ωB97X predicts that Ba₂La₄S₅O₃ (Cm, monoclinic) (remark: doubtful: it includes the strain energy of another functional's geometry) has a BaLa₂O₄–BaLa₂S₄ mixing energy (Fd3̄m endmembers as reference) of 37.74 meV atom⁻¹. DFT (PBEsol) gives Ba2La4SO7 (R3m) (remark: doubtful: the cell and its end members may not have kept one structure) a BaLa₂O₄–BaLa₂S₄ mixing energy (Fd3̄m endmembers as reference) of 22.72 meV atom⁻¹.